{"compound": "K2Fe2O(BO3)2", "space_group": "P321", "method": "r²SCAN+U", "K0 [GPa]": 48}